Computed values

Task: estimate the MS2 result for CuAu-ordered Ga2AsP [P-4m2].
Answer: mixing energy relative to GaP and GaAs in the F-43m structure 7.673 meV per atom

Q: What does GFN1-xTB (tight binding) give for Ga4As3P [P-43m]?
A: The mixing energy relative to GaP and GaAs in the F-43m structure is -14.60 meV per atom.